1. LaAl3 in Pm-3m: LDA (remark: doubtful) DOS near EF (about ±0.2 eV) 0.446 states/eV per atom, mean carrier speed at the Fermi energy 6.189 10⁵ m/s